Calculated properties

[r²SCAN] a Si dangling bond (backed by two N and one O) with added S near the interface of Si4O5N2 on Si(001), 4.1 Å into the amorphous Si4O5N2 from interface 1 (remark: one site in one model; the site was built around H, so may be tight; a lower structure may be missing; the passivant also bonds to other atoms; not checked against measurements): binding energy (positive if bound) relative to a free S atom (charge -1 before and after) = 3.41 eV, binding energy (positive if bound) relative to a free S atom (Fermi level at the VBM of Si) = 2.34 eV, binding energy (positive if bound) relative to a free S atom (Fermi level at mid-gap of Si) = 2.72 eV, binding energy (positive if bound) relative to a free S atom (Fermi level at the CBM of Si) = 3.10 eV
[HSE06] V_O with added S near the a-HfO2/a-InGa3Zn2O8 interface, 0.7 Å from interface 1 on the amorphous InGa3Zn2O8 side (remark: one site in one model; a nearby site is lower; a lower state of another sort isn't counted; a lower structure may be missing; includes a wider rearrangement of the stack; an unsure charge correction; not checked against measurements): binding energy (positive if bound) relative to a free S atom (Fermi level at the VBM of amorphous InGa3Zn2O8) = 13.18 eV, binding energy (positive if bound) relative to a free S atom (Fermi level at mid-gap of amorphous InGa3Zn2O8) = 7.46 eV
[HISS] V_O with added S near the a-HfO2/a-InGaZnO4 interface, 0.0 Å from interface 1 on the amorphous HfO2 side (remark: one site in one model; includes a wider rearrangement of the stack; not checked against measurements): binding energy (positive if bound) relative to a free S atom (charge +1 before and after) = 4.55 eV, binding energy (positive if bound) relative to a free S atom (charge 0 before and after) = 5.26 eV
[HISS] O vacancy plus S close to the interface between amorphous SiO2 and a MoS2 monolayer, 1.8 Å from interface 1 on the amorphous SiO2 side (remark: one site in one model; includes a wider rearrangement of the stack; not checked against measurements): binding energy (positive if bound) relative to a free S atom (Fermi level at the VBM of monolayer MoS2) = 4.66 eV